clean (110) facet of Ta, reaction Hf(NMe2)4 → C8H23HfN4* + H* (by C-H scission; Hf(NMe2)4 = tetrakis(dimethylamido)hafnium), in-plane cell area 1.23 nm² / optB88-vdW//r2SCAN+rVV10 (remark: r2SCAN+rVV10 missed its lab check on barriers) / E_a from the adsorbed state 0.48 eV / apparent activation energy relative to the separated reactants -2.43 eV
amorphous SiO2 with 4.1 OH per nm², (1,3-cyclohexadiene)(methylcyclopentadienyl)iridium adsorbed, 1.45 nm² cell, gas at 10 Pa / transition-state theory on ωB97M-V//r2SCAN+rVV10 (remark: not checked against measurements; one patch of a glass that a learned potential made; the slab has a lower form) / log₁₀ of the equilibrium fractional surface coverage of the undissociated molecule at 250 °C, reactions excluded -3.8
clean (110) facet of W, reaction Hf(MeCp)2Me2 → C14H19Hf* + H* (by C-H scission; Hf(MeCp)2Me2 = dimethylbis(methylcyclopentadienyl)hafnium) at a full inhibitor layer of acetic acid (bound by AcOH → C2H3O2* + ½ H2; 7.4 per nm²), less one molecule per cell,, in-plane cell area 1.48 nm² / r2SCAN+rVV10 / r‡(C–H) for the reacting atoms 1.85 angstrom / r‡(H–W) for the reacting atoms 2.01 angstrom / r‡(C–W) for the reacting atoms 3.63 angstrom
clean (0001) facet of Ru, dicarbonyl(cyclopentadienyl)cobalt adsorbed on a full inhibitor layer of acetic acid (bound by AcOH → C2H3O2* + ½ H2; 7.6 per nm²), in-plane cell area 1.57 nm² / r2SCAN+rVV10 (remark: not checked against measurements) / molecular E_ads, negative for exothermic adsorption -0.48 eV
Cl-passivated Si(100)-2×1 with each dimer atom bonded to one Cl, reaction Cl* + Si3H8 → SiH3* + SiH2(SiH3)Cl, cell footprint 1.18 nm², gas pressure set to 10 Pa / transition-state theory on rev-vdW-DF2//r2SCAN+rVV10 (remark: this method missed its lab check on sticking probabilities; a higher saddle may lie on the way; a lower path may exist; other bonds change too; the saddle covers only part of the step) / log10(r_net / s⁻¹) per site at 150 °C, competing reactions neglected -17.7 / log10(r_net / s⁻¹) per site at 250 °C, competing reactions neglected -14.6 / log10(r_net / s⁻¹) per site at 350 °C, competing reactions neglected -12.5 / log10(r_net / s⁻¹) per site at 450 °C, competing reactions neglected -10.9
bare Co(0001), reaction Hf(NMe2)4 → C8H23HfN4* + H* (by C-H scission; Hf(NMe2)4 = tetrakis(dimethylamido)hafnium) at a full inhibitor layer of butanal (bound by butanal → C4H7O* + ½ H2; 6.1 per nm²), less one molecule per cell,, 1.47 nm² cell, gas at 10 Pa / transition-state theory on rev-vdW-DF2//r2SCAN+rVV10 (remark: not checked against measurements; a product has no bond to the surface, and might desorb; an unconfirmed saddle; the inhibitors move aside, over an unknown barrier; the reference layer relaxed to a lower form; with estimated vibrations) / log10(k_−1/s⁻¹) for the reverse step at 250 °C 4.9
non-crystalline HfO2 with 6.7 surface OH groups per square nanometer, reaction acetone → C3H5O* + H* (as an enolate), cell footprint 1.19 nm², gas pressure set to 10 Pa / transition-state theory on rev-vdW-DF2//r2SCAN+rVV10 (remark: this method missed its lab check on sticking probabilities; one patch of a glass that a learned potential made; with estimated vibrations) / log10[k(250 °C)/s⁻¹] for the adsorbed precursor state reacting 4.6
clean (111) facet of Cu, reaction [C2H4S2]H* + HfCl4 → [C2H4S2]HfCl3* + HCl at a full inhibitor layer of 1,2-ethanedithiol (bound by ethanedithiol → C2H5S2* + ½ H2; 6.1 per nm²), less one molecule per cell,, in-plane cell area 1.48 nm² / rev-vdW-DF2//r2SCAN+rVV10 (remark: not checked against measurements; from a constrained structure, not a true saddle; the products lie above the transition state; the reference layer relaxed to a lower form) / apparent activation energy relative to the separated reactants -0.19 eV
clean TiN (100) facet, reaction [C2H5S2]* + Ru(tmm)(CO)3 → [C2H5S2]Ru(tmm)(CO)2* + CO (Ru(tmm)(CO)3 = tricarbonyl(trimethylenemethane)ruthenium) at a full inhibitor layer of 1,2-ethanedithiol (bound by ethanedithiol → C2H5S2* + ½ H2; 3.4 per nm²), less one molecule per cell,, in-plane cell area 1.78 nm² / optB88-vdW//r2SCAN+rVV10 (remark: not checked against measurements; a higher saddle may lie on the way; an unconfirmed saddle; the reference layer relaxed to a lower form) / apparent activation energy relative to the separated reactants 0.64 eV / E_a from the adsorbed state 1.64 eV
amorphous MoO3 with 4.1 OH/nm² (model of the native oxide on Mo), reaction [C6H6N]* + Ru(EtCp)2 → EtCp* + [C6H6N]Ru(EtCp) (Ru(EtCp)2 = bis(ethylcyclopentadienyl)ruthenium) at a full inhibitor layer of aniline (bound by aniline + OH* → C6H6N* + H2O; 2.7 per nm²), in-plane cell area 1.46 nm² / rev-vdW-DF2//r2SCAN+rVV10 (remark: not checked against measurements; one patch of a glass that a learned potential made) / reaction energy from the separated reactants to the adsorbed products 1.07 eV / reaction energy between isolated reactants and isolated products 2.53 eV
bare cubic TaN(100), distorted, reaction [C2H3O2]* + MoO2Cl2 → Cl* + [C2H3O2]MoO2Cl* at a full inhibitor layer of acetic acid (bound by AcOH → C2H3O2* + ½ H2; 5.2 per nm²), 1.54 nm² cell, gas at 10 Pa / transition-state theory on rev-vdW-DF2//r2SCAN+rVV10 (remark: not checked against measurements; an unconfirmed saddle; in the adsorbed product the ligand only bridges to the surface; its electronic state is in doubt; the ideal slab's distortion is peculiar to this cell; with estimated vibrations) / log10(k_−1/s⁻¹) for the reverse step at 400 °C 6.3
clean (111) facet of Rh, reaction RuO4 → RuO3* + O*, in-plane cell area 0.99 nm² / optB88-vdW//r2SCAN+rVV10 (remark: r2SCAN+rVV10 missed its lab check on barriers; a higher saddle may lie on the way; a lower path may exist; its electronic state is in doubt; r2SCAN+rVV10's magnetism here may be an artefact) / apparent activation energy relative to the separated reactants -2.77 eV
clean (111) facet of Pt, reaction [C4H9O3P]H* + Hf(NMe2)4 → [C4H9O3P]Hf(NMe2)3* + HNMe2 (Hf(NMe2)4 = tetrakis(dimethylamido)hafnium) at a full inhibitor layer of butylphosphonic acid (bound by BuPO3H2 → PC4H10O3* + ½ H2; 4.8 per nm²), less one molecule per cell,, cell footprint 1.67 nm², gas pressure set to 10 Pa / transition-state theory on r2SCAN+rVV10 (remark: not checked against measurements; an upper limit; the reference layer relaxed to a lower form; with estimated vibrations) / Arrhenius activation energy for product desorption into the gas phase at 250 °C 1.25 eV / log10 of the attempt frequency for desorption of the volatile product in s⁻¹ at 250 °C 17.5 / log10 k in s⁻¹ for the product desorption step at 250 °C 5.4 / log10 of the reaction probability at 250 °C 0.0
amorphous Al2O3 bearing 7.2 fluorine atoms per square nanometer, reaction Hf(OtBu)4 → Hf(OtBu)3* + OtBu* (Hf(OtBu)4 = tetrakis(tert-butoxo)hafnium), in-plane cell area 2.22 nm² / ωB97M-V//r2SCAN+rVV10 (remark: r2SCAN+rVV10 missed its lab check on barriers; a higher saddle may lie on the way; an unconfirmed saddle; one patch of a glass that a learned potential made; the slab has a lower form) / apparent activation energy relative to the separated reactants -2.74 eV
amorphous Si3N4 with 4.3 NH2 and 4.3 NH per nm², carrying the product of N-H* + CoCp2 → N-Co(C5H5)* + CpH, H2 adsorbed, cell footprint 1.16 nm², gas pressure set to 10 Pa / transition-state theory on ωB97M-V//r2SCAN+rVV10 (remark: not checked against measurements; a bond of the adsorbed molecule is much longer than in the gas; includes a rearrangement of the surface; one patch of a glass that a learned potential made; the precursor's own reaction is doubtful; the reference surface relaxed to a lower form; the slab has a lower form) / log₁₀ of the equilibrium fractional surface coverage of the undissociated molecule at 250 °C, reactions excluded -8.9
wurtzite CoO(0001) with 5.7 bridging OH per nm² (a model of cobalt's native oxide), carrying the product of O-H* + Mo(NMe2)4 → O-Mo(NMe2)3* + HNMe2, reaction Mo(NMe2)3* + H2 → MoH(NMe2)2* + HNMe2, 1.40 nm² cell / HSE06-D3(BJ)//r2SCAN+rVV10 (remark: not checked against measurements; a higher saddle may lie on the way; the precursor's own reaction is doubtful; the reference surface relaxed to a lower form) / E_a from the adsorbed state 0.74 eV / apparent activation energy relative to the separated reactants 0.61 eV
hydroxylated monoclinic ZrO2(-111), with 4.5 bridging OH per nm², MoCl5 adsorbed on a full inhibitor layer of butylphosphonic acid (bound by BuPO3H2 + OH* → PC4H10O3* + H2O; 4.5 per nm²), 1.33 nm² cell / r2SCAN+rVV10 (remark: not checked against measurements; the reference layer relaxed to a lower form) / molecular E_ads, negative for exothermic adsorption -0.67 eV
amorphous WO3, OH coverage 4.1 nm⁻² (native WOx model), reaction C4H10O3P* + H2O → BuPO3H2 + OH* at a full inhibitor layer of butylphosphonic acid (bound by BuPO3H2 + OH* → PC4H10O3* + H2O; 1.4 per nm²), cell footprint 1.46 nm², gas pressure set to 10 Pa / transition-state theory on rev-vdW-DF2//r2SCAN+rVV10 (remark: r2SCAN+rVV10 missed its lab check on layers' densities and losses; an approximate top, which may be no true saddle; an unconfirmed saddle; one patch of a glass that a learned potential made; with estimated vibrations) / Arrhenius activation energy E_a with the adsorbed state as initial state, T = 250 °C 1.97 eV / log10[k(250 °C)/s⁻¹] for the adsorbed precursor state reacting -3.8 / log10(k_−1/s⁻¹) for the reverse step at 250 °C 0.3 / log10 of the reaction probability at 250 °C -15.4
bare Mo(110), reaction [C5H4N]* + MoO2Cl2 → Cl* + [C5H4N]MoO2Cl* at a full inhibitor layer of pyridine (bound by pyridine → C5H4N* + ½ H2; 4.6 per nm²), 1.54 nm² cell / r2SCAN+rVV10 (remark: not checked against measurements; from a constrained structure, not a true saddle; the adsorbed precursor is ionized, so this holds only at about one per cell) / E_a from the adsorbed state 1.32 eV
ZnO(0001) (wurtzite, hydroxylated, bridging OH 5.6/nm²), reaction Ru(EtCp)2 → Ru(EtCp)* + EtCp* (Ru(EtCp)2 = bis(ethylcyclopentadienyl)ruthenium), in-plane cell area 1.08 nm² / HSE06-D3(BJ)//r2SCAN+rVV10 (remark: r2SCAN+rVV10 missed its lab check on barriers; crowded by its periodic images; the polar slab has an unscreened field; the saddle covers only part of the step) / E_a from the adsorbed state 1.70 eV / apparent activation energy relative to the separated reactants 0.54 eV